DFT results

- monoclinic Ba3CuIn (space group C2/m): DFT-PBEsol elastic Debye temperature 112.2 K